Calculated properties

With r²SCAN+rVV10, we obtain for the reaction Si-C + NH3 → Si-NH2 + H-C of one molecule with one Si-C bond in hydrogenated amorphous silicon carbon nitride (SiCN:H) with 39 at.% H (model composition Si36N22C28H54) (one site chosen for a low-lying product: 1.89 Å bond, attacked Si with 1 H, 1 N and 2 C neighbors, leaving C with 1 H and 3 Si neighbors, angles to the bond 90°, 110° and 146°) (remark: the glass is a bond-switching model) a theoretical HOMO–LUMO gap at Γ of the initial molecule-free cell of 3.94 eV, a theoretical HOMO–LUMO gap of the reactant-complex cell at Γ of 3.88 eV, a theoretical E_g (Γ point, TS) of 3.57 eV and a theoretical Γ-point band gap of the product supercell of 3.94 eV. With PBE0-D3(BJ) on r²SCAN+rVV10 geometries, we obtain for the reaction Ta-N + H2O → Ta-OH + H-N of one molecule with one Ta-N bond in glassy Ta3N5 (for one representative 2.17 Å Ta–N bond, attacked Ta coordinated by 7 N, leaving N by 3 Ta, at 98° and 100° to the breaking bond) (remark: a learned potential made the glass; the molecule falls apart with no barrier; the attacked bond doesn't fully break) a theoretical Γ-point band gap of the product supercell of 2.91 eV. Calculations on the reaction Si-N + H2O → Si-OH + H-N of one molecule with one Si-N bond in amorphous Hf2Si2O5N2 (at one 1.69 Å bond picked as typical, with the attacked Si bonded to 3 O and 1 N, and the leaving N to 2 Si and 1 Hf at angles of 121° and 139° to the bond) with PBE0-D3(BJ) on r²SCAN+rVV10 geometries (remark: a learned potential made the glass; the attacked bond doesn't fully break) yield a theoretical E_g (Γ point, TS) of 5.30 eV and a theoretical Γ-point band gap of the product supercell of 5.24 eV. With PBE0-D3(BJ) on r²SCAN+rVV10 geometries, we obtain for the reaction Si-Si + H2 → Si-H + H-Si of one molecule with one Si-Si bond in hydrogenated amorphous Si network (H12Si108) in which 10% of the atoms are H (for one 2.36 Å bond taken as typical, between an attacked Si with 4 Si nearest neighbours and a leaving Si with 4, at 88°, 102° and 111° to the bond) (remark: a learned potential made the glass) a theoretical HOMO–LUMO gap at Γ of the initial molecule-free cell of 2.23 eV, a theoretical HOMO–LUMO gap of the reactant-complex cell at Γ of 2.28 eV, a theoretical E_g (Γ point, TS) of 2.08 eV and a theoretical Γ-point band gap of the product supercell of 1.68 eV. With r²SCAN+rVV10, we obtain for the reaction Si-N + HF → Si-F + H-N of one molecule with one Si-N bond in glassy Si3N4 (for one representative 1.74 Å Si–N bond, attacked Si coordinated by 4 N, leaving N by 3 Si, at 93° and 145° to the breaking bond) (remark: a learned potential made the glass; the molecule splits at another bond first; the attacked bond doesn't fully break) a theoretical Γ-point band gap of the product supercell of 3.62 eV. Calculations on the reaction Hf-O + HCl → Hf-Cl + H-O of one molecule with one Hf-O bond in amorphous HfSiO4 (at one 2.16 Å bond picked as typical, with the attacked Hf bonded to 7 O, and the leaving O to 1 Si and 2 Hf at angles of 91° and 137° to the bond) with PBE0-D3(BJ) on r²SCAN+rVV10 geometries (remark: a learned potential made the glass; the attacked bond doesn't fully break) yield a theoretical E_g (Γ point, TS) of 6.75 eV and a theoretical Γ-point band gap of the product supercell of 6.70 eV. With PBE0-D3(BJ) on r²SCAN+rVV10 geometries, we obtain for the reaction Si-O + HCl → Si-Cl + H-O of one molecule with one Si-O bond in glassy SiO2 (for one representative 1.62 Å Si–O bond, attacked Si coordinated by 4 O, leaving O by 2 Si, Si–O–Si angle 140°) (remark: a learned potential made the glass) a theoretical HOMO–LUMO gap at Γ of the initial molecule-free cell of 8.25 eV and a theoretical HOMO–LUMO gap of the reactant-complex cell at Γ of 8.06 eV. Calculations on the reaction Si-O + H2O → Si-OH + H-O of one molecule with one Si-O bond in glassy Zn2SiO4 (one representative site: d(Si–O) = 1.65 Å, attacked Si neighbors 4 O, leaving O neighbors 1 Si + 2 Zn, ∠Si–O–X = 117°, 134° from this bond) with PBE0-D3(BJ) on r²SCAN+rVV10 geometries (remark: a learned potential made the glass; the highest of 2 saddles) yield a theoretical E_g (Γ point, TS) of 4.67 eV. Calculations on the reaction Si-O + H2S → Si-SH + H-O of one molecule with one Si-O bond in low-k organosilicate glass (SiCOH) with a 2:3 CH3:Si ratio (Si27C18O45H54 supercell) (one site chosen for a low-lying TS, d(Si–O) = 1.63 Å, ∠Si–O–Si = 126°, 4 O on the attacked Si, 2 Si on the leaving O) with PBE0-D3(BJ) on r²SCAN+rVV10 geometries (remark: the glass is a bond-switching model) yield a theoretical HOMO–LUMO gap at Γ of the initial molecule-free cell of 7.88 eV, a theoretical HOMO–LUMO gap of the reactant-complex cell at Γ of 6.45 eV, a theoretical E_g (Γ point, TS) of 6.49 eV and a theoretical Γ-point band gap of the product supercell of 7.04 eV. Calculations on the reaction Si-O + H2O → Si-OH + H-O of one molecule with one Si-O bond in organosilicate glass (SiCOH) with 25% of the bridging O atoms replaced by CH2 (Si32C16O48H32 supercell) (at one Si–O–Si linkage of 162°, 1.62 Å breaking bond selected for a low-energy final state, target Si bonded to 4 O, leaving O to 2 Si) with r²SCAN+rVV10 (remark: the glass is a bond-switching model) yield a theoretical HOMO–LUMO gap at Γ of the initial molecule-free cell of 5.35 eV, a theoretical HOMO–LUMO gap of the reactant-complex cell at Γ of 5.35 eV, a theoretical E_g (Γ point, TS) of 5.33 eV and a theoretical Γ-point band gap of the product supercell of 5.35 eV. With PBE0-D3(BJ) on r²SCAN+rVV10 geometries, we obtain for the reaction Hf-O + H2O → Hf-OH + H-O of one molecule with one Hf-O bond in glassy HfAl2O5 (attack at the Hf of one HfO5 unit, on a typical 2.23 Å bond whose leaving O is linked to 1 Al and 2 Hf at 100° and 140° to it) (remark: a learned potential made the glass) a theoretical HOMO–LUMO gap at Γ of the initial molecule-free cell of 6.57 eV. With PBE0-D3(BJ) on r²SCAN+rVV10 geometries, we obtain for the reaction B-O + HF → B-F + H-O of one molecule with one B-O bond in BPSG with an atomic ratio B:P:Si = 3:2:14 (modeled as Si28B6P4O75) (single site picked for low TS energy, d(B–O) = 1.36 Å, attacked B coordination 3 O, leaving O coordination 1 B + 1 Si, ∠B–O–Si = 139°) (remark: the glass is a bond-switching model; the attacked bond doesn't fully break) a theoretical E_g (Γ point, TS) of 7.82 eV and a theoretical Γ-point band gap of the product supercell of 7.74 eV.